{"compound": "orthorhombic-II zirconia", "method": "r2SCAN with independent particles and G0W0's gap, at long wavelengths", "static birefringence Δn (IPA)": 0.032, "index of refraction n(λ → ∞) at the independent-particle level": 2.27, "experiment": "ZrO2 (baddeleyite, P21/c): size of the birefringence 0.07 (greatest minus least index); ZrO2 (phase not stated): refractive index 2.13"}
{"compound": "rhodium vanadate", "space_group": "#12", "method": "r2SCAN+U with independent particles and r2SCAN+U's gap, at long wavelengths", "static birefringence Δn (IPA)": 0.262, "index of refraction n(λ → ∞) at the independent-particle level": 2.87}
{"compound": "LaO5Tc", "space_group": "#9", "method": "r2SCAN with independent particles and HSE06's gap, at long wavelengths", "static birefringence Δn (IPA)": 0.339, "index of refraction n(λ → ∞) at the independent-particle level": 2.33}
{"compound": "CuO3Sc", "space_group": "#62", "method": "r2SCAN+U with independent particles and r2SCAN+U's gap, at long wavelengths", "static birefringence Δn (IPA)": 0.108, "index of refraction n(λ → ∞) at the independent-particle level": 3.22}
{"compound": "Cu3Na3S2Se", "space_group": "#63", "method": "r2SCAN+rVV10 with independent particles and HSE06's gap, at long wavelengths", "static birefringence Δn (IPA)": 0.871, "index of refraction n(λ → ∞) at the independent-particle level": 2.36}
{"compound": "BrF3HSiY", "space_group": "#10", "method": "r2SCAN with independent particles and HSE06's gap, at long wavelengths", "static birefringence Δn (IPA)": 0.182, "index of refraction n(λ → ∞) at the independent-particle level": 1.69}
{"compound": "Sr2CuO3", "space_group": "Immm", "method": "r2SCAN+U with independent particles and r2SCAN+U's gap, at long wavelengths", "static birefringence Δn (IPA)": 0.657, "index of refraction n(λ → ∞) at the independent-particle level": 2.28}
{"compound": "CuO3Y", "space_group": "#62", "method": "r2SCAN+U with independent particles and r2SCAN+U's gap, at long wavelengths", "static birefringence Δn (IPA)": 0.492, "index of refraction n(λ → ∞) at the independent-particle level": 3.05}
{"compound": "LuCuO3", "space_group": "Ama2", "method": "r2SCAN+U with independent particles and r2SCAN+U's gap, at long wavelengths", "static birefringence Δn (IPA)": 0.612, "index of refraction n(λ → ∞) at the independent-particle level": 2.79}
{"compound": "monoclinic zinc diarsenide", "method": "r2SCAN with independent particles and HSE06's gap, at long wavelengths", "static birefringence Δn (IPA)": 0.242, "index of refraction n(λ → ∞) at the independent-particle level": 3.28}
{"compound": "O6TiV2", "space_group": "#8", "method": "r2SCAN+U with independent particles and r2SCAN+U's gap, at long wavelengths", "static birefringence Δn (IPA)": 0.343, "index of refraction n(λ → ∞) at the independent-particle level": 2.57}
{"compound": "Pb4La2O7", "space_group": "P-1", "method": "r2SCAN with independent particles and HSE06's gap, at long wavelengths", "static birefringence Δn (IPA)": 0.052, "index of refraction n(λ → ∞) at the independent-particle level": 2.17}
{"compound": "MgNb2O8Tl4", "space_group": "#12", "method": "r2SCAN with independent particles and HSE06's gap, at long wavelengths", "static birefringence Δn (IPA)": 0.019, "index of refraction n(λ → ∞) at the independent-particle level": 2.09}
{"compound": "Li6BP(PO4)2", "space_group": "Imm2", "method": "r2SCAN with independent particles and HSE06's gap, at long wavelengths", "static birefringence Δn (IPA)": 0.469, "index of refraction n(λ → ∞) at the independent-particle level": 1.97}
{"compound": "LaNb3O14Pb3Ti", "space_group": "#1", "method": "r2SCAN with independent particles and HSE06's gap, at long wavelengths", "static birefringence Δn (IPA)": 0.109, "index of refraction n(λ → ∞) at the independent-particle level": 2.39}
{"compound": "CaNb2O4", "space_group": "#57", "method": "r2SCAN with independent particles and HSE06's gap, at long wavelengths", "static birefringence Δn (IPA)": 0.847, "index of refraction n(λ → ∞) at the independent-particle level": 2.74}